We ran HSE06@PBE on Li2BrCl in Imma and found that its theoretical VBM–CBM gap is 6.5 eV. When BaPb2As2O8 in P1 is calculated with PBE0@PBE, the theoretical VBM–CBM gap is 5.4 eV.